r²SCAN predicts that the Ru host with Ga solute has a dγ_SF/dc of -36.799 mJ/m² per at.%, a SFE of the solute-free matrix of 702.062 mJ/m² and a solute misfit volume of 0.881 Å3.
r²SCAN predicts that the Au host with W solute has a dγ_SF/dc of 4.327 mJ/m² per at.%, a SFE of the solute-free matrix of 32.428 mJ/m² and a solute misfit volume of -1.040 Å3.
r²SCAN predicts that the Cu host with Cr solute has a dγ_SF/dc of -0.005 mJ/m² per at.%, a SFE of the solute-free matrix of 51.074 mJ/m² and a solute misfit volume of 3.878 Å3.
r²SCAN gives the Ag host with Pt solute a dγ_SF/dc of 1.562 mJ/m² per at.%, a SFE of the solute-free matrix of 18.212 mJ/m² and a solute misfit volume of -2.991 Å3.
r²SCAN gives Sc in Cu a dγ_SF/dc of -2.167 mJ/m² per at.%, a SFE of the solute-free matrix of 51.074 mJ/m² and a solute misfit volume of 9.337 Å3.
r²SCAN predicts that Ba in Cu has a dγ_SF/dc of -7.205 mJ/m² per at.%, a SFE of the solute-free matrix of 51.074 mJ/m² and a solute misfit volume of 25.429 Å3.
r²SCAN gives the Ag host with Cu solute a dγ_SF/dc of 0.536 mJ/m² per at.%, a SFE of the solute-free matrix of 18.212 mJ/m² and a solute misfit volume of -5.383 Å3.